Relaxed structures from a DFT study of interstitial H near the interface of Al2SiO5 on GaN(0001)

They can include metastable forms and reference structures, such as a clean host or a free molecule. Learned potentials proposed many of the starting structures, and made any amorphous part.

A periodic cell (Al30Ga75H5N75O76Si15, charge -1), relaxed in r2SCAN:
276
Lattice="11.4785 0 0 -0.4415 11.47 0 0.5053 -0.5656 23.5528" pbc="T T T"
N 0.49 1.694 0.037
N 11.171 4.748 0.042
N 5.013 6.309 0.037
N 10.306 7.848 0.043
N 0.997 10.125 0.019
N 3.59 0.911 0.069
N 2.751 3.976 0.069
N 8.091 5.573 0.094
N 7.226 8.649 0.085
N 9.389 10.886 0.072
N 1.881 7.108 0.276
Ga 8.445 0.723 0.495
Ga 5.373 1.513 0.53
Ga 10.683 2.999 0.649
Ga 7.592 3.745 0.56
Ga 4.53 4.531 0.604
Ga 9.886 6.032 0.641
Ga 5.827 9.866 0.584
Ga 2.804 10.555 0.604
Ga 2.273 2.226 0.661
Ga 1.448 5.252 0.667
Ga 6.731 6.854 0.659
Ga 3.714 7.555 0.68
Ga 0.552 8.377 0.741
Ga 8.956 9.089 0.707
Ga -0.311 11.406 0.681
N 8.472 0.692 2.487
N 5.401 1.456 2.513
N 7.614 3.752 2.536
N 2.302 2.204 2.612
N 10.692 2.979 2.605
N 4.525 4.513 2.587
N 1.438 5.276 2.642
N 9.836 6.056 2.603
N 6.746 6.822 2.616
N 3.658 7.577 2.644
N 8.956 9.11 2.638
N 5.844 9.896 2.555
N 2.757 10.62 2.576
N -0.335 11.392 2.617
N 0.548 8.358 2.667
Ga 6.721 0.199 3.184
Ga 3.643 0.935 3.199
Ga 0.541 1.71 3.241
Ga 8.918 2.47 3.179
Ga 5.847 3.239 3.175
Ga 2.766 3.996 3.219
Ga 11.15 4.767 3.226
Ga 8.063 5.533 3.203
Ga 4.977 6.29 3.22
Ga 1.888 7.062 3.245
Ga 7.166 8.613 3.212
Ga 4.087 9.365 3.225
Ga 9.363 10.909 3.214
Ga 10.267 7.83 3.267
Ga 1.003 10.138 3.262
N 6.728 0.19 5.149
N 8.93 2.467 5.142
N 5.845 3.236 5.141
N 3.636 0.938 5.166
N 0.546 1.701 5.198
N 2.757 3.99 5.182
N 11.145 4.763 5.18
N 8.056 5.53 5.163
N 4.963 6.293 5.173
N 1.874 7.069 5.202
N 10.266 7.837 5.212
N 7.164 8.605 5.171
N 4.078 9.368 5.183
N 0.993 10.137 5.21
N 9.373 10.899 5.17
Ga 11.575 -0.078 5.837
Ga 8.491 0.696 5.798
Ga 5.397 1.461 5.783
Ga 2.317 2.212 5.819
Ga 10.694 2.98 5.791
Ga 7.607 3.741 5.776
Ga 4.522 4.511 5.789
Ga 1.438 5.275 5.797
Ga 9.824 6.04 5.792
Ga 6.723 6.81 5.784
Ga 3.65 7.574 5.804
Ga 0.561 8.351 5.834
Ga 8.928 9.113 5.806
Ga 5.839 9.877 5.805
Ga 2.76 10.633 5.837
N 5.385 1.465 7.734
N 10.7 2.979 7.745
N 7.607 3.737 7.732
N 4.51 4.514 7.742
N 1.439 5.277 7.749
N 9.834 6.042 7.735
N 6.713 6.804 7.734
N 11.565 -0.089 7.804
N 8.501 0.692 7.751
N 2.308 2.205 7.791
N 3.651 7.569 7.752
N 0.571 8.365 7.79
N 8.932 9.103 7.76
N 5.832 9.874 7.759
N 2.751 10.623 7.8
Ga 8.055 5.538 8.319
Ga 6.721 0.202 8.35
Ga 3.645 0.928 8.419
Ga 0.526 1.7 8.399
Ga 8.94 2.477 8.38
Ga 5.828 3.249 8.367
Ga 2.756 4.008 8.392
Ga 11.155 4.762 8.359
Ga 4.951 6.287 8.404
Ga 1.894 7.062 8.384
Ga 10.275 7.83 8.365
Ga 7.159 8.586 8.373
Ga 4.072 9.333 8.43
Ga 9.35 10.873 8.435
Ga 0.992 10.146 8.474
N 8.072 5.55 10.245
N 6.715 0.229 10.273
N 8.95 2.491 10.342
N 5.819 3.264 10.311
N 11.166 4.755 10.31
N 1.899 7.058 10.315
N 10.304 7.815 10.301
N 7.144 8.571 10.31
N 3.641 0.919 10.388
N 0.504 1.693 10.364
N 2.742 4.007 10.36
N 4.942 6.264 10.362
N 4.069 9.304 10.381
N 9.306 10.857 10.414
N 0.979 10.179 10.485
Ga 5.408 1.467 10.941
Ga 2.289 2.208 10.887
Ga 7.599 3.795 10.858
Ga 1.434 5.305 10.946
Ga 9.831 6.042 10.854
Ga 6.717 6.782 10.903
Ga 0.581 8.327 10.925
Ga 5.844 9.885 10.896
Ga 8.439 0.716 10.974
Ga 10.7 3.005 10.977
Ga 4.505 4.509 11.033
Ga 8.909 9.018 11.015
Ga 11.484 -0.065 11.051
Ga 3.639 7.529 11.106
Ga 2.815 10.595 11.118
H 9.015 8.64 12.489
O 5.999 10.342 12.605
O 2.234 2.087 12.749
O 7.567 3.834 12.704
O 9.788 5.668 12.698
O 6.842 6.422 12.69
O 0.961 8.205 12.724
O 8.344 1.092 12.841
O 5.459 1.807 12.8
O 1.179 5.463 12.838
O 11.076 0.37 12.9
O 11.104 3.15 12.882
O 4.179 4.152 12.887
O 3.566 7.088 12.88
O 3.308 10.451 12.882
Al 7.108 2.267 13.424
Al 0.613 1.765 13.51
Al 11.143 4.828 13.469
Al 8.187 5.437 13.506
Al 3.87 2.227 13.596
Al 2.153 6.655 13.772
Al 9.498 0.184 13.894
O 8.128 10.096 14
Si 6.443 10.083 14.094
Si 0.546 8.836 14.153
Al 6.367 7.049 14.313
Si 4.295 4.755 14.416
O 10.488 8.919 14.437
O 1.33 10.217 14.426
Si 2.873 10.797 14.38
O 8.146 7.055 14.615
O 5.939 8.656 14.635
O 3.462 0.896 14.654
O 5.571 5.589 14.828
O 8.713 4.494 14.89
Al 8.84 8.655 14.852
O 2.944 5.484 15.028
O 1.132 7.543 15.033
O 6.461 -0.266 15.141
O 7.084 2.43 15.091
O 4.094 3.246 15.111
O 0.774 1.671 15.177
O 11.18 5.22 15.233
O 9.694 0.751 15.475
O 3.55 10.264 15.832
Si 9.756 4.733 16.02
Al 0.082 6.741 16.391
O 8.667 9.29 16.412
Al 1.056 0.803 16.58
Si 6.651 2.456 16.59
Al 5.629 -0.372 16.652
Al 3.63 2.373 16.722
O 5.294 1.516 16.829
O 10.088 3.326 16.81
O 1.731 3.485 16.909
Al 2.755 4.987 16.868
O 0.778 10.554 16.875
Al 9.47 1.368 17.026
O 9.736 6.088 16.954
O 1.522 6.204 17.243
O 2.684 0.968 17.296
O 6.565 3.891 17.262
O 4.036 6.673 17.449
O 11.162 8.132 17.373
Al 2.66 10.63 17.386
O 7.746 1.605 17.524
O 6.828 6.858 17.562
Al 11.689 3.218 17.682
O 3.977 3.887 17.69
O 6.542 10.16 17.731
Si 8.152 9.723 17.826
O 11.307 1.372 17.875
Si 0.4 9.392 17.966
Al 8.48 6.751 18.23
Al 2.551 7.312 18.218
O 2.039 9.021 18.184
O 4.209 10.805 18.199
O 9.357 -0.258 18.252
Si 5.428 6.95 18.343
Al 5.488 4.091 18.631
O 8.463 8.472 18.813
O 11.271 4.09 19.099
O 5.038 8.313 19.152
Al 5.443 10.068 19.21
O 11.244 10.172 19.192
Al 10.76 0.136 19.261
O 8.828 5.334 19.3
Al 7.489 1.741 19.384
O 9.112 2.557 19.441
O 5.508 5.687 19.412
O 6.125 2.804 19.662
Si 9.758 4.098 19.69
O 2.353 6.468 19.663
O 6.998 0.084 19.935
Si 3.16 5.507 20.636
O 10.716 0.904 20.894
O 5.324 9.991 21.085
O 1.726 -0.4 21.305
O 1.477 2.634 21.272
O 10.109 3.73 21.303
O 11.34 5.92 21.253
O 9.329 7.497 21.327
O 2.919 8.998 21.267
O 8 9.947 21.349
O 7.638 1.908 21.353
O 6.332 7.523 21.386
O 0.286 8.568 21.396
Al 9.425 2.093 21.531
O 6.627 4.415 21.512
O 4.074 6.611 21.504
Si 6.684 10.852 21.478
O 4.636 2.308 21.555
Si 6.192 2.854 21.551
Al 5.719 5.876 21.583
Al 4.562 8.399 21.56
Al 0.904 1.045 21.717
Al 3.16 3.312 21.679
Al 0.404 4.307 21.675
Al 7.871 8.239 21.738
O 2.091 4.924 21.756
Si 10.829 7.299 21.8
Si 1.529 9.545 21.778
H 4.078 0.4 22.6
H 8.581 5.022 22.626
H 9.895 10.248 22.605
H 2.377 6.521 22.814
N 7.141 -0.329 23.276
N 9.462 1.921 23.439
N 6.344 2.699 23.473
N 4.614 8.732 23.52

A periodic cell (Al30Ga75H5N75O76Si15, charge +1), relaxed in HSE06:
276
Lattice="11.4785 0 0 -0.4415 11.47 0 0.5053 -0.5656 23.5528" pbc="T T T"
N 7.219 8.61 0.015
N 3.573 0.946 0.08
N 0.47 1.665 0.06
N 2.698 3.983 0.087
N 8.074 5.564 0.075
N 10.298 7.854 0.062
N 1.013 10.148 0.069
N 9.372 10.875 0.069
N 4.082 9.407 0.187
Ga 8.461 0.742 0.492
Ga 5.377 1.508 0.515
Ga 7.575 3.741 0.547
Ga 3.619 7.535 0.543
Ga 10.685 3.01 0.64
Ga 4.511 4.525 0.587
Ga 1.419 5.309 0.636
Ga 9.875 6.012 0.618
Ga 6.701 6.835 0.639
Ga 5.902 9.877 0.61
Ga 2.229 2.227 0.712
Ga 0.594 8.338 0.675
Ga 8.931 9.081 0.709
Ga -0.348 11.388 0.724
Ga 2.727 10.663 0.786
N 8.463 0.7 2.471
N 5.391 1.456 2.491
N 7.597 3.75 2.511
N 3.616 7.582 2.53
N 2.286 2.214 2.63
N 10.688 2.991 2.584
N 4.51 4.514 2.551
N 1.426 5.314 2.581
N 9.825 6.049 2.567
N 6.722 6.823 2.584
N 0.562 8.348 2.6
N 8.942 9.106 2.624
N 5.854 9.893 2.552
N -0.354 11.388 2.638
N 2.735 10.651 2.677
Ga 6.715 0.206 3.189
Ga 8.909 2.479 3.175
Ga 5.835 3.244 3.169
Ga 2.748 4.019 3.207
Ga 11.142 4.777 3.217
Ga 8.046 5.533 3.186
Ga 4.944 6.303 3.18
Ga 1.884 7.077 3.245
Ga 10.27 7.824 3.236
Ga 7.161 8.6 3.225
Ga 4.083 9.351 3.213
Ga 9.34 10.906 3.226
Ga 3.642 0.97 3.252
Ga 0.52 1.713 3.261
Ga 0.97 10.124 3.29
N 6.718 0.194 5.141
N 8.922 2.472 5.127
N 5.833 3.242 5.123
N 8.047 5.533 5.138
N 4.945 6.302 5.132
N 3.631 0.952 5.189
N 0.534 1.704 5.2
N 2.742 4.003 5.158
N 11.142 4.769 5.158
N 1.869 7.075 5.184
N 10.266 7.838 5.177
N 7.157 8.602 5.166
N 4.072 9.36 5.161
N 0.976 10.13 5.217
N 9.359 10.899 5.168
Ga 11.563 -0.077 5.847
Ga 8.482 0.7 5.8
Ga 5.396 1.471 5.796
Ga 2.303 2.227 5.827
Ga 10.683 2.988 5.791
Ga 7.598 3.746 5.768
Ga 4.51 4.521 5.777
Ga 1.429 5.283 5.8
Ga 9.815 6.045 5.78
Ga 6.708 6.806 5.773
Ga 3.643 7.575 5.809
Ga 0.55 8.346 5.843
Ga 8.926 9.108 5.803
Ga 5.831 9.877 5.802
Ga 2.752 10.63 5.835
N 8.494 0.694 7.745
N 5.383 1.47 7.735
N 10.692 2.984 7.738
N 7.599 3.739 7.718
N 4.501 4.518 7.726
N 1.433 5.282 7.743
N 9.828 6.045 7.719
N 6.703 6.801 7.718
N 3.643 7.569 7.747
N 5.825 9.875 7.75
N 11.561 -0.088 7.803
N 2.3 2.213 7.787
N 0.564 8.362 7.789
N 8.93 9.1 7.751
N 2.745 10.623 7.793
Ga 8.049 5.538 8.309
Ga 6.715 0.203 8.352
Ga 3.639 0.932 8.411
Ga 0.519 1.705 8.398
Ga 8.933 2.48 8.376
Ga 5.822 3.256 8.365
Ga 2.75 4.013 8.393
Ga 11.149 4.766 8.357
Ga 4.944 6.287 8.402
Ga 1.887 7.063 8.394
Ga 10.271 7.829 8.371
Ga 7.154 8.583 8.36
Ga 4.066 9.334 8.431
Ga 9.344 10.874 8.429
Ga 0.986 10.143 8.476
N 8.072 5.548 10.233
N 6.708 0.228 10.274
N 8.946 2.493 10.334
N 5.814 3.269 10.309
N 11.164 4.756 10.305
N 1.894 7.057 10.323
N 10.307 7.814 10.307
N 7.142 8.567 10.295
N 3.638 0.924 10.376
N 0.502 1.695 10.359
N 2.737 4.008 10.358
N 4.939 6.262 10.357
N 4.064 9.302 10.381
N 9.305 10.86 10.403
N 0.975 10.173 10.489
Ga 5.402 1.471 10.936
Ga 2.286 2.208 10.884
Ga 7.596 3.795 10.854
Ga 9.828 6.04 10.85
Ga 6.718 6.778 10.887
Ga 0.583 8.324 10.947
Ga 5.843 9.881 10.886
Ga 11.482 -0.061 11.043
Ga 8.438 0.717 10.96
Ga 10.697 3.008 10.972
Ga 4.497 4.51 11.034
Ga 1.429 5.302 10.951
Ga 8.905 9.02 10.999
Ga 3.638 7.522 11.108
Ga 2.812 10.602 11.104
H 9.014 8.662 12.486
O 6.013 10.296 12.604
O 2.237 2.083 12.747
O 7.569 3.825 12.702
O 9.789 5.664 12.694
O 6.845 6.407 12.674
O 8.342 1.079 12.83
O 5.456 1.818 12.799
O 1.177 5.459 12.849
O 0.978 8.184 12.761
O 11.081 0.375 12.895
O 11.108 3.155 12.877
O 4.16 4.16 12.901
O 3.565 7.073 12.886
O 3.295 10.509 12.876
Al 7.113 2.258 13.414
Al 0.613 1.773 13.505
Al 11.139 4.829 13.473
Al 8.191 5.426 13.496
Al 3.867 2.247 13.592
Al 2.142 6.662 13.77
Al 9.504 0.184 13.878
O 8.146 10.091 14.019
Si 6.463 10.064 14.089
Si 0.561 8.821 14.186
Al 6.363 7.044 14.276
Si 4.276 4.773 14.424
O 1.344 10.204 14.448
Si 2.866 10.826 14.373
O 10.504 8.883 14.468
O 8.138 7.033 14.606
O 3.457 0.923 14.679
O 5.965 8.646 14.651
O 5.55 5.612 14.834
Al 8.845 8.628 14.836
O 8.743 4.482 14.878
O 6.48 -0.279 15.131
O 7.139 2.389 15.089
O 4.104 3.261 15.12
O 2.937 5.497 15.075
O 1.154 7.536 15.082
O 0.772 1.69 15.177
O 11.191 5.234 15.251
O 9.717 0.74 15.463
O 3.56 10.29 15.823
Si 9.766 4.75 16.014
Al 0.093 6.744 16.42
O 8.675 9.199 16.428
Al 5.602 -0.376 16.598
Al 1.073 0.821 16.57
Si 6.687 2.426 16.576
Al 3.645 2.359 16.692
O 5.323 1.502 16.824
O 10.094 3.363 16.85
O 1.743 3.481 16.926
Al 2.755 4.99 16.91
O 9.713 6.106 16.944
O 0.773 10.573 16.884
Al 9.498 1.371 16.995
O 6.588 3.868 17.232
O 2.698 0.967 17.301
O 1.457 6.138 17.396
O 11.196 8.126 17.432
Al 2.664 10.632 17.373
O 7.791 1.61 17.545
O 3.889 6.595 17.624
Al 11.703 3.234 17.684
O 3.978 3.844 17.723
O 6.734 6.78 17.666
O 6.569 10.132 17.731
Si 8.176 9.687 17.823
O 11.302 1.384 17.873
Si 0.415 9.417 17.978
O 9.376 -0.299 18.248
Al 8.447 6.729 18.198
O 2.052 9.044 18.176
O 4.232 10.793 18.184
Si 5.331 6.831 18.412
Al 2.398 7.292 18.382
Al 5.52 4.03 18.585
O 8.433 8.428 18.825
O 11.319 4.096 19.143
Al 10.769 0.142 19.242
O 4.97 8.279 19.174
Al 5.507 10.136 19.165
O 11.278 10.196 19.218
O 8.842 5.319 19.264
Al 7.539 1.725 19.395
O 9.163 2.548 19.484
O 5.379 5.568 19.482
O 6.18 2.789 19.649
Si 9.771 4.096 19.654
O 7.041 0.066 19.976
O 2.148 6.997 20.023
O 10.712 0.893 20.896
Al 4.618 8.252 20.951
O 5.376 9.907 21.036
O 1.83 -0.378 21.329
O 7.662 1.95 21.341
O 1.426 2.558 21.32
O 10.144 3.833 21.284
O 2.329 4.712 21.291
O 9.441 7.331 21.303
O 6.361 7.449 21.259
O 8.036 9.841 21.333
O 4.606 2.587 21.432
O 3.036 9.016 21.432
Al 9.447 2.147 21.512
Si 6.235 2.906 21.515
O 6.685 4.452 21.492
Al 5.676 5.841 21.547
O 0.377 6.059 21.472
Si 2.376 6.34 21.48
O 4.055 6.63 21.471
O 0.325 8.644 21.471
Si 6.738 10.759 21.477
Al 0.476 4.223 21.58
Al 7.936 8.118 21.659
Al 0.859 0.971 21.754
Al 3.054 3.198 21.798
Si 1.605 9.589 21.849
Si 10.922 7.338 21.867
H 3.997 0.334 22.618
H 8.545 5.008 22.61
H 9.883 10.24 22.605
H 4.388 9.116 22.786
N 7.156 -0.35 23.241
N 9.467 1.942 23.415
N 6.317 2.694 23.421
N 2.328 6.538 23.361
N 11.696 4.183 23.512
N 5.476 5.741 23.531

A periodic cell (Al30Ga75H5N75O76Si15, net moment 1 μB), relaxed in HSE06:
276
Lattice="11.4785 0 0 -0.4415 11.47 0 0.5053 -0.5656 23.5528" pbc="T T T"
N 3.559 0.929 0.051
N 0.441 1.675 0.082
N 2.659 3.982 0.107
N 8.048 5.566 0.108
N 10.288 7.844 0.078
N 7.202 8.623 0.098
N 0.978 10.117 0.051
N 9.361 10.871 0.095
N 1.839 7.071 0.36
Ga 8.436 0.724 0.516
Ga 5.354 1.515 0.512
Ga 10.65 3.021 0.642
Ga 7.537 3.743 0.555
Ga 4.468 4.54 0.604
Ga 9.857 6.015 0.637
Ga 6.669 6.833 0.645
Ga 5.81 9.856 0.584
Ga 2.789 10.559 0.618
Ga 2.221 2.203 0.699
Ga 3.679 7.565 0.678
Ga 8.92 9.078 0.736
Ga -0.347 11.385 0.722
Ga 1.38 5.246 0.763
Ga 0.523 8.379 0.801
N 8.453 0.692 2.495
N 5.377 1.456 2.493
N 7.577 3.746 2.525
N 5.822 9.895 2.549
N 2.276 2.199 2.627
N 10.664 2.99 2.596
N 4.487 4.511 2.578
N 9.811 6.048 2.598
N 6.705 6.814 2.603
N 3.634 7.58 2.643
N 2.736 10.622 2.58
N -0.362 11.388 2.644
N 1.402 5.269 2.693
N 0.519 8.365 2.709
N 8.927 9.104 2.655
Ga 6.698 0.198 3.181
Ga 3.626 0.932 3.207
Ga 8.89 2.473 3.178
Ga 5.814 3.238 3.172
Ga 2.741 3.989 3.243
Ga 8.029 5.53 3.192
Ga 4.944 6.288 3.226
Ga 7.133 8.603 3.214
Ga 4.068 9.365 3.23
Ga 9.335 10.902 3.233
Ga 0.506 1.713 3.251
Ga 11.108 4.764 3.258
Ga 1.869 7.069 3.264
Ga 10.236 7.822 3.284
Ga 0.984 10.144 3.288
N 6.709 0.188 5.142
N 8.911 2.467 5.135
N 5.824 3.235 5.131
N 3.621 0.937 5.166
N 0.525 1.703 5.199
N 2.739 3.987 5.191
N 11.121 4.761 5.196
N 8.035 5.529 5.151
N 4.942 6.29 5.173
N 1.859 7.069 5.211
N 10.246 7.832 5.219
N 7.142 8.601 5.169
N 4.062 9.367 5.181
N 0.979 10.139 5.224
N 9.353 10.896 5.179
Ga 11.557 -0.078 5.842
Ga 8.472 0.696 5.796
Ga 5.383 1.461 5.781
Ga 2.298 2.208 5.821
Ga 10.672 2.976 5.798
Ga 7.588 3.741 5.768
Ga 4.506 4.509 5.793
Ga 1.42 5.275 5.803
Ga 9.799 6.039 5.798
Ga 6.704 6.807 5.782
Ga 3.635 7.576 5.811
Ga 0.544 8.35 5.838
Ga 8.907 9.109 5.809
Ga 5.821 9.875 5.806
Ga 2.748 10.632 5.844
N 8.491 0.691 7.745
N 5.38 1.465 7.727
N 10.689 2.975 7.744
N 7.598 3.736 7.72
N 4.501 4.513 7.74
N 1.428 5.277 7.748
N 9.821 6.041 7.734
N 6.703 6.803 7.728
N 11.557 -0.089 7.802
N 2.298 2.203 7.785
N 3.642 7.572 7.755
N 0.561 8.366 7.789
N 8.92 9.1 7.758
N 5.819 9.872 7.758
N 2.747 10.623 7.801
Ga 6.713 0.199 8.343
Ga 8.043 5.534 8.312
Ga 3.641 0.931 8.409
Ga 0.518 1.7 8.395
Ga 8.929 2.476 8.373
Ga 5.823 3.249 8.359
Ga 2.745 4.006 8.383
Ga 11.143 4.759 8.351
Ga 4.942 6.288 8.397
Ga 1.884 7.062 8.38
Ga 10.267 7.829 8.359
Ga 7.149 8.584 8.368
Ga 4.063 9.334 8.441
Ga 9.341 10.871 8.425
Ga 0.986 10.147 8.467
N 8.069 5.546 10.234
N 6.716 0.224 10.264
N 8.949 2.49 10.331
N 5.823 3.265 10.302
N 2.736 4.006 10.348
N 11.16 4.75 10.297
N 1.895 7.056 10.309
N 10.309 7.811 10.293
N 7.14 8.568 10.305
N 3.651 0.928 10.37
N 0.509 1.694 10.356
N 4.94 6.264 10.35
N 4.062 9.305 10.402
N 9.31 10.852 10.401
N 0.984 10.183 10.472
Ga 9.829 6.039 10.837
Ga 8.445 0.711 10.95
Ga 5.419 1.468 10.926
Ga 2.295 2.207 10.873
Ga 7.602 3.793 10.854
Ga 1.424 5.302 10.925
Ga 6.718 6.777 10.886
Ga 0.584 8.332 10.916
Ga 5.845 9.885 10.895
Ga 11.489 -0.065 11.028
Ga 10.702 3.003 10.966
Ga 4.501 4.508 11.004
Ga 8.911 9.012 10.997
Ga 3.633 7.516 11.101
Ga 2.812 10.615 11.11
H 9.032 8.61 12.471
O 6.011 10.345 12.604
O 2.273 2.058 12.738
O 7.589 3.825 12.703
O 9.787 5.653 12.675
O 6.848 6.403 12.669
O 1.01 8.253 12.706
O 8.375 1.077 12.813
O 5.502 1.807 12.79
O 1.157 5.469 12.814
O 11.106 0.363 12.876
O 11.127 3.146 12.868
O 4.188 4.15 12.86
O 3.572 7.045 12.876
O 3.296 10.65 12.887
Al 7.156 2.253 13.413
Al 0.638 1.758 13.49
Al 3.911 2.237 13.545
Al 11.132 4.823 13.458
Al 8.198 5.436 13.492
Al 2.159 6.611 13.753
Al 9.536 0.175 13.856
O 8.183 10.078 13.959
Si 6.5 10.07 14.072
Si 0.609 8.84 14.15
Al 6.381 7.059 14.272
Si 4.316 4.761 14.384
O 10.548 8.884 14.439
Si 2.901 10.871 14.413
O 1.408 10.193 14.493
O 8.155 7.057 14.58
O 5.963 8.658 14.606
O 3.531 0.983 14.749
O 5.544 5.64 14.814
Al 8.888 8.637 14.81
O 8.724 4.538 14.904
O 2.899 5.355 15.002
O 1.198 7.527 15.003
O 0.834 1.644 15.138
O 7.247 2.376 15.085
O 4.24 3.239 15.053
O 6.575 -0.301 15.158
O 11.17 5.268 15.214
O 9.729 0.733 15.438
O 3.632 10.331 15.825
Si 9.758 4.81 16.034
Al 0.106 6.781 16.342
O 8.645 9.226 16.382
Al 3.929 2.219 16.535
Si 6.819 2.423 16.578
Al 5.284 11.009 16.646
Al 1.201 1.126 16.686
O 5.5 1.435 16.814
Al 2.548 4.734 16.769
O 10.021 3.482 16.929
O 0.843 10.803 16.94
Al 9.513 1.139 17.035
O 1.464 3.356 17.007
O 9.759 6.18 16.956
O 6.571 3.856 17.204
O 1.536 6.127 17.177
O 11.28 8.244 17.244
O 2.859 1.075 17.334
Al 2.726 10.724 17.369
O 4.101 6.843 17.465
O 7.878 1.621 17.582
O 3.916 3.802 17.554
O 6.816 6.82 17.748
Si 8.193 9.65 17.813
O 6.592 10.103 17.764
O 11.234 1.406 17.943
Al 11.485 3.254 17.868
Si 0.481 9.51 17.877
Al 2.543 7.358 18.032
O 2.108 9.098 18.019
O 9.419 -0.344 18.223
Al 8.502 6.757 18.249
O 4.286 10.8 18.194
Al 5.446 4.071 18.515
Si 5.388 6.957 18.462
O 8.559 8.452 18.822
Al 5.488 10.074 19.236
O 11.314 10.165 19.177
Al 10.784 0.088 19.287
O 11.262 4.099 19.348
O 8.83 5.368 19.323
O 5.088 8.324 19.326
Al 7.484 1.762 19.421
O 5.311 5.594 19.438
O 9.089 2.601 19.58
O 6.112 2.826 19.612
O 2.109 6.84 19.569
Si 9.687 4.14 19.804
O 7.097 0.075 19.964
O 10.66 0.889 20.909
Si 2.405 6.416 21.034
O 5.304 10.067 21.111
O 2.267 4.776 21.238
O 1.707 -0.382 21.349
O 11.582 6.009 21.321
O 2.879 9.012 21.288
O 7.563 1.962 21.368
O 1.373 2.594 21.351
O 4.54 2.659 21.429
O 10.024 3.83 21.417
O 3.998 6.676 21.426
O 9.329 7.356 21.374
O 6.309 7.5 21.409
O 0.188 8.652 21.448
O 7.985 9.862 21.372
Al 9.369 2.136 21.539
Si 6.165 2.953 21.522
O 6.63 4.491 21.481
Al 5.617 5.889 21.517
Al 4.578 8.446 21.518
Si 6.715 10.825 21.504
Al 0.405 4.269 21.558
Al 0.808 1.002 21.781
Al 2.988 3.273 21.81
Al 7.873 8.159 21.762
Si 1.49 9.561 21.818
Si 10.838 7.318 21.858
H 4.011 0.361 22.586
H 8.537 5.017 22.643
H 9.871 10.225 22.632
H 2.202 6.622 22.878
N 7.148 -0.326 23.279
N 9.424 1.928 23.438
N 6.267 2.717 23.434
N 11.681 4.199 23.533
N 5.442 5.738 23.547
N 4.592 8.741 23.508
